Simulation summary

r2SCAN run on tetragonal MgIn2Bi (P4/mmm, tetragonal), neutral Bi_In, 32-atom cell finished: electronic density of states near the Fermi level (within about 0.4 eV) = 0.402 states/eV per atom
SOGGA11 run on monoclinic Fe5Co3Pt8 (Pm, monoclinic) finished: electronic density of states near the Fermi level (within about 0.4 eV) = 0.961 states/eV per atom, spin polarisation in the vicinity of the Fermi level = -42.35 %, highest spin magnetic moment among all atomic sites = 2.940 μB
LDA run on monoclinic KNaZnSe2(001) (C2/c, monoclinic), 8.1 Å film finished: EA = 2.66 eV
PBEsol run on rhombohedral La2PTe (R3m, rhombohedral) finished: V/N = 29.7 A^3/atom
HSE06 run on orthorhombic La2Rh2Ga(110) (Cmce, orthorhombic), 7.6 Å film (remark: doubtful: it includes the strain energy of another functional's geometry) finished: surface formation energy = 1.12 J/m^2
MACE-MPA-0 (machine-learned potential) run on tetragonal Sc5IrNi4 (P4/mmm, tetragonal) finished: elastic stiffness constant C44 = 43.83 GPa, ν (Hill average) = 0.319, longitudinal wave velocity of the polycrystalline aggregate = 5.225 km/s, aggregate shear-wave velocity VS = 2.696 km/s, Debye temperature ΘD from the average sound velocity = 355.2 K
LDA run on TaRh, (001) film, about 11 Å thick ({0001} on the underlying hexagonal axes), with Cu for the outermost Rh (remark: doubtful: the cells may differ in a second way, such as a distortion that only some of them made, so their differences needn't come from the stated change) finished: electronic density of states near the Fermi level (within about 0.2 eV) = 0.998 states/eV per atom
HSE06 run on SrPtIn4 (Cmcm), (110) surface, 8.8 Å film finished: theoretical band gap = 0.00 eV
MACE-MPA-0+D3(BJ) (machine-learned potential) run on Y3AlO6 (R-3), neutral O vacancy (next to 1 Al), 40-atom cell, from the pure elements finished: E_f = 6.33 eV
PBEsol run on trigonal CsLaPbF6 (P3, trigonal), neutral La_i, 27-atom cell (remark: doubtful) finished: M_tot per cell = 0.333 μB, highest spin magnetic moment among all atomic sites = 0.055 μB
r2SCAN run on orthorhombic CsRbPdSe2(010) (Imm2, orthorhombic), 19.0 Å film finished: theoretical band gap = 0.47 eV
PET-OMat-S (machine-learned potential) run on tetragonal Ti2VSn (P4/mmm, tetragonal) finished: lowest optical-branch frequency at the BZ center (negative for an imaginary mode) = 153.7 cm^-1
MACE-MPA-0+D3(BJ) (machine-learned potential) run on monoclinic In2AlGaO6 (Cm, monoclinic) finished: E_form = -2.13 eV atom⁻¹
HSE06+D3(BJ) run on monoclinic HfZrTi2S4Se4 (C2/m, monoclinic) (remark: doubtful: the cell and its end members may not have kept one structure) finished: mixing energy relative to ZrTiS2Se2 and HfTiS2Se2 in the P2/m structure = 0.140 meV atom⁻¹
r2SCAN+SOC run on orthorhombic BaCaZnBi2 (Cmc2_1, orthorhombic) (remark: doubtful: it includes the strain energy of another functional's geometry) finished: E_form = -0.86 eV atom⁻¹
vdW-DF-cx run on trigonal Ni2Au3CuSn6(11-20) (P-31m, trigonal), 7.2 Å film finished: electronic density of states near the Fermi level (within about 0.2 eV) = 0.554 states/eV per atom
r2SCAN+SOC run on trigonal RhGe4 (P3_121, trigonal), Pb_Ge (site 1 of 3), 1 in 24 finished: electronic density of states near the Fermi level (within about 0.4 eV) = 0.252 states/eV per atom
HSE06 run on Al6PAs5 (Cm), (010) surface, 6.0 Å film finished: theoretical band gap = 0.95 eV
rVV10 run on monoclinic Hf2Pt2Se3Te5 (Cm, monoclinic), Sb_Te (site 4 of 5), 10% Sb finished: electronic density of states near the Fermi level (within about 0.4 eV) = 0.264 states/eV per atom
PET-MAD-S 1.6 (machine-learned potential) run on monoclinic BaHf2O5 (C2/m, monoclinic), Ca_Ba (12-fold site), 1 in 6 finished: ΔE_sub = 0.60 eV
r2SCAN run on corundum-type Ga2O3, Hf_Ga, 25% Hf (remark: doubtful: the moment doesn't fit the electron count, so bands are partly filled on this k-mesh) finished: theoretical maximum bandgap in the neighbourhood of the Fermi energy = 2.360 eV, theoretical electronic gap between occupied and empty levels = 0.000 eV; vs expt.: undoped Ga2O3 (α, corundum, R-3c): band gap 5.1 eV
r2SCAN run on tetragonal PdCu2Zn3 (P4/mmm, tetragonal) finished: theoretical band gap = 0.00 eV
HSE06 run on hexagonal Sr5Bi3 (P6_3/mcm, hexagonal), Ba_Sr (3-fold site), 1 in 20 finished: electronic density of states near the Fermi level (within about 0.4 eV) = 0.237 states/eV per atom
r2SCAN run on IrAsTe (Pmn21) finished: unit cell dimension a = 3.939 Å, b lattice parameter = 5.067 Å, cell parameter along the c axis = 6.210 Å